Simulation summary

Within PBEsol ΔSCF on r2SCAN geometries, a pair made of interstitial fluorine and interstitial oxygen in Si (charge -1, atom: F with 1 Si at 1.84 Å and 1 O at 2.38 Å, part of the defect) (remark: such values missed their lab check, which had only other elements; one k-point can split like atoms by about 0.3 eV) is found to have a core-level F 1s binding-energy shift (relative to interstitial F at charge +1) of -4.06 eV.